Calculated properties

LDA gives ordered Sr0.5Ca0.5Au2Al in C2/m, no. 12 (remark: doubtful: it includes the strain energy of another functional's geometry) an energy of mixing from CaAu2Al and SrAu2Al in the P63/mmc structure of 22.62 meV/atom.